{"compound": "beryllium sulfide (BeS₂)", "space_group": "Pa-3", "method": "DFT (PBEsol)", "minimum optical phonon frequency ω_min at the Γ point (imaginary modes negative) [1/cm]": 200.1, "average ε∞": 9.616, "direction-averaged n(0)": 3.101, "birefringence Δn (ne − no)": 0.000}
{"compound": "intermetallic NbCoNiAl", "space_group": "F-43m", "system": "uniaxially strained by +1% along [111]", "method": "SevenNet-l3i5 (machine-learned potential)", "minimum optical phonon frequency ω_min at the Γ point (imaginary modes negative) [1/cm]": 58.66}